Calculated properties

Formula	System	Theory	Remark	Mean energy of the Ce f level in the conduction band (above the valence band edge) [eV]	Bottom of the Ce f level in the conduction band (above the valence band edge) [eV]	Top of the Ce f level in the conduction band (above the valence band edge) [eV]	Filling of the Ce f level in the conduction band [%]	Share on Ce of the Ce f level in the conduction band [%]
cerium-doped Zn₂SnO₄ (P₄₁₂₂) (Ce on 6.25% of Sn sites, 7.7 × 10²⁰ Ce atoms per cm³)	periodic charge-neutral doping, pristine r2SCAN lattice constants, SOC not included	TASK on r²SCAN geometries	not checked against measurements	3.15	3.04	3.24	0.0	91